DFT results

DFT-HSE06 run on potassium hydrogen sulfide [#11] finished: calculated bandgap = 4.5 eV
DFT-r2SCAN run on Li5BCH2 [#187] finished: r2SCAN plasma frequency = 3.94 eV, r2SCAN resistivity of a square wire of width 8 nm at room temperature = 24.0 uOhm cm, Ziman resistivity ρe-ph at T = 77 K (r²SCAN) = 1.51 uOhm cm, relative temperature coefficient of the electron-phonon resistivity, d(ln ρ)/dT, at room temperature = 0.45 % per K, r2SCAN Drude scattering time τ at room temperature = 16.5 fs, r2SCAN electrical resistivity anisotropy ratio (max/min) = 60.36
DFT-PBEsol run on LiPtAl2 [#225] finished: logarithmic average phonon frequency ω_log = 21.0 meV, λ⟨ω²⟩ = 271 meV²
DFT-r2SCAN run on CaRuB4 [Cmmm] finished: formation energy = -0.4 eV/atom
a learned potential, on a structure that the potential relaxed and DFT didn't run on Ba3SnN [#67] finished: volume after relaxation with a machine-learning interatomic potential instead of DFT = 30.44 A^3/atom, MLIP formation energy (MLIP-relaxed structure, no DFT relaxation) = -0.521 eV/atom, ΔE_MLIP vs. competing phases (MLIP-relaxed, not DFT-relaxed) = 158 meV atom⁻¹
DFT-r2SCAN run on LaRhP [#194] finished: net magnetization = 0.0 μ_B/atom
rev-vdW-DF2 run on YH2Se2Br [#11] finished: atomic volume = 21 A^3/atom
DFT-r2SCAN run on CaSbS2I [#12] finished: electron band mass = 0.48 m0
DFT-r2SCAN run on Pd6AlSe2 [#107] finished: fraction of incident solar radiation absorbed by a flat surface = 37 %, localised surface plasmon Q factor (−ε1/ε2) for 633 nm light = 0.40, reflectance (633 nm) = 66 %, visible light transmittance of a film 10 nm thick = 23 %, reflectance contrast between polarisations at 633 nm = 0 points, intermediate principal plasma energy normalized to the largest = 1
linear response in PBEsol run on LuRuH [#123] finished: λ = 0.19
DFT-r2SCAN run on alpha-lithium amide [#82] finished: crystal density = 1.22 g/cm3, energy relative to the most stable decomposition products = -83 meV atom⁻¹, cohesive energy of the solid = 3.32 eV/atom; vs lab value: density = 1.21 g/cm³
DFT-PBEsol run on RbBiTi2O6 [#146] finished: crystal density = 6.41 g/cm3
an independent-particle absorption spectrum (r²SCAN+rVV10, shifted to HSE06's gap) run on Li4Mg2CS2 [#164] finished: double refraction for 589 nm light = 0.151, real refractive index (589 nm) = 2.45, calculated optical absorption edge minus bandgap = 0.72 eV
r²SCAN, of the electrons alone, at long wavelengths run on Pb5Bi2O4F8 [#2] finished: n_max − n_min = 0.129, RI = 1.984
a learned potential, at 300 K with vibrations, on a structure that the potential relaxed and DFT didn't run on Mg2Pd5CdBi2 [#160] finished: vibrationally corrected equilibrium volume at room temperature (machine learning interatomic potential) = 17.73 A^3/atom
DFT-r2SCAN run on Cs2NaScH6 [Fm-3m] finished: net magnetization = 0.0 μ_B/atom
DFT-r2SCAN run on ZrNiP8 [#163] finished: formation energy = -0.4 eV/atom
DFT-PBE run on Cu5In6 [#123] finished: formation energy = 0.1 eV/atom
DFT-PBEsol run on ZrNb3Al2C2 [#156] finished: formation energy = -0.6 eV/atom
r²SCAN+D4 run on YTeCl [#11] finished: min ω_opt(Γ) = 39 1/cm, highest phonon frequency at Γ with the non-analytical term correction = 252 1/cm
DFT-HSE06 run on Sr2Ca [#62] finished: crystal density = 2.31 g/cm3, energy relative to the most stable decomposition products = 9 meV atom⁻¹
DFT-r2SCAN run on LiSc2Cd4Al [P4/mmm] finished: r2SCAN resistivity of a square wire of width 8 nm at room temperature = 24.7 uOhm cm
DFT-HSE06 run on potassium tetracyanoplatinate [#14] finished: calculated min. direct gap = 5.14 eV, bandgap calculated with spin–orbit coupling (SOC) = 4.82 eV, crystal density = 2.67 g/cm3, energy relative to the most stable decomposition products = -11 meV atom⁻¹
PBEsol, quasi-harmonic to first order run on B2 YbZn finished: αL (directional mean, 300 K, PBEsol) = 16.6 10⁻⁶/K, DFT-PBEsol average linear TEC in the range 300–1000 K = 17.4 10⁻⁶/K, average Grüneisen parameter at room temperature (PBEsol) = 1.27, isochoric thermal pressure coefficient at room temperature calculated with the PBEsol functional = 2.47 MPa/K